DFT results

At the PET-OMat-S (machine-learned potential) level, trigonal CrMnP2 (#164) shows an elastic stiffness c44 of 196.1 GPa, a Poisson's ratio (Hill) of 0.262, a longitudinal sound velocity vl (polycrystalline) of 6.899 km s⁻¹, a transverse wave speed cT in a polycrystalline solid of 3.917 km s⁻¹ and a θD from the mean sound velocity of 559.4 K.

At the PET-MAD-S 1.6 (machine-learned potential) level, rhombohedral Pt4S4SeTe3 (#160) shows an elastic stiffness c44 of 17.04 GPa, a Poisson's ratio (Hill) of 0.309, a longitudinal sound velocity vl (polycrystalline) of 3.095 km s⁻¹, a transverse wave speed cT in a polycrystalline solid of 1.629 km s⁻¹ and a θD from the mean sound velocity of 187.1 K.